{"compound": "(110)-oriented TiVSi4 surface", "space_group": "F222, #22", "system": "film thickness 4.1 Å", "method": "revPBE", "remark": "doubtful: it includes the strain energy of another functional's geometry", "surface energy [J/m²]": 1.7}
{"compound": "(11-20)-oriented Li2FCl surface", "space_group": "P3m1, #156", "system": "film thickness 10.7 Å", "method": "optB88-vdW", "electron affinity (EA) [eV]": 2.0}
{"compound": "O3-NaRhO2", "system": "Ni incorporated on the Rh sublattice, (0001)-oriented, in-plane biaxial strain of +0.75%, 1 of 7 sites doped", "method": "GGA-PBEsol", "remark": "doubtful", "substitution energy [eV]": 0.1}
{"compound": "Ta2WNb3C3N3", "space_group": "P31m, #157", "method": "r²SCAN+rVV10", "electronic density of states near the Fermi level (within about 0.4 eV) [states/eV per atom]": 0.352}